(101)-oriented alpha-cristobalite SiO2 with 4.9 Q3 Si-OH surface sites per nm², band of the Si-O stretch of OH bonded to Si (mixed with the motion of the slab's own bonds; the lower in wavenumber of 2 such; one mode per cell) at the reacting site before the step O-HfCl3* + H2O2 → O-HfCl2(OOH)* + HCl (earlier: HfCl4 binds at O-H and loses Cl as HCl), 1.6 nm² per periodic cell; DFT-PBEsol (remark: such values missed their lab check in r2SCAN+rVV10); vibrational frequency in the harmonic approximation: 909 1/cm
clean Si(001)-2×1, band of the wag of NH2 bonded to Ge (mixed with the Ge-N stretch of NH2 bonded to Ge; one mode per cell) at the reacting site after the step NH3(g) → NH2* + H* (at neighbouring atoms of two dimers in one row (bare Ge and bare Ge)), 2.4 nm² cell; r2SCAN+rVV10 (remark: the product may have lower forms); vibrational frequency in the harmonic approximation: 681 1/cm
β-Si3N4(0001) (NH2: 6.0 nm⁻², NH: 6.0 nm⁻²), band of the symmetric N-H stretch of NH2 bonded to Hf (2 modes per cell) at the reacting site after the step N-Hf(NH2)(NEtMe)2* + NH3 → N-Hf(NH2)2(NEtMe)* + HNEtMe (earlier: Hf(NEtMe)4 binds at N-H and loses NEtMe as HNEtMe, then NH3 replaces the grafted group's NEtMe with NH2, releasing HNEtMe), 1.5 nm² per periodic cell; rev-vdW-DF2 (remark: such values missed their lab check in r2SCAN+rVV10; the product may have lower forms); harmonic freq. (intensity-weighted avg.): 3391 1/cm
Ru(0001) with 0.25 ML of O in hcp hollows, (2×2), band of the umbrella of CH3 bonded to three Ru (one mode per cell) at the reacting site after the step AlMe3 → AlMe2* + Me*, 1.0 nm² per periodic cell; r2SCAN+rVV10 (remark: such values missed their lab check in r2SCAN+rVV10; the product may have lower forms); vibrational frequency in the harmonic approximation: 1263 1/cm; harmonic freq. (deuterated, H → D): 938 1/cm
H-terminated Ge(100)-(2×1) (one H per dimer atom), band of the antisymmetric Hf-N stretch of N bonded to two C and Hf (mixed with the rock of CH3 bonded to N; symmetric N-C stretch of CH3 bonded to N; 2 modes per cell) at the reacting site after the step Ge-H* + Hf(NMe2)4 → Ge-Hf(NMe2)3* + HNMe2, 1.3 nm² per periodic cell; rev-vdW-DF2 (remark: the product may have lower forms); harmonic freq. (intensity-weighted avg.): 532 1/cm
HfZrO4 (hafnium zirconium oxide) [Pc], oxygen-oxygen pair (O_{i}–O_{i}), polar orthorhombic phase, Hf and Zr in alternate (001) planes, charge 0, at a 3-fold site of O, C1 symmetry, local vibrational mode: the highest of 2, mainly a stretch of O-O; PBEsol at r2SCAN's lattice (remark: its lab check passed, but had no case like this; the structure may be metastable in r2SCAN); vibrational frequency in the harmonic approximation: 912 1/cm
amorphous InGaZnO4 with 6.9 OH/nm², band of the bend of OH bonded to two Zn (one mode per cell) at the reacting site before the step O-H* + MoO2Cl2 → O-MoO2Cl* + HCl, 1.2 nm² per periodic cell; r2SCAN+rVV10 (remark: such values missed their lab check in r2SCAN+rVV10; one small patch, and a learned potential made the glass); vibrational frequency in the harmonic approximation: 766 1/cm; harmonic freq. (deuterated, H → D): 567 1/cm
wurtzite GaN, beryllium-phosphorus pair (Be_{Ga}–P_{N}), charge 0, Cs symmetry, local vibrational mode: the 3rd highest of 6, mostly of atoms other than the defect's Be, in a phonon gap; RPBE at r2SCAN's lattice (remark: its lab check passed, but had no case like this); vibrational frequency in the harmonic approximation: 438 1/cm